DFT results

crystal; space group; method; mean density of states in a window of roughly ±0.4 eV centred on EF [states/eV per atom]
Ba₂F₅; Ibam; HSE12; 0.246